Computed values

PBEsol ΔSCF on r2SCAN+rVV10 geometries predicts that a C atom (bonded to 4 F) of intact adsorbed CF4 on clean monoclinic ZrO2(-111) surface (coverage 0.75 per nm²) (remark: not checked against measurements; less sure, as electrons probably drifted into a level that the hole pulls down) has a C 1s core-level shift with respect to C bound to 4 F atoms in gaseous CF4 of -0.57 eV.